First-principles data

Potassium replacing cesium (K_Cs) in Cs2PdHgCl6 (I4/mmm) (1/6 substitution) was studied in r2SCAN+D3(BJ), where its calculated widest gap near the Fermi level equals 1.139 eV and its calculated gap between filled and empty levels equals 1.139 eV.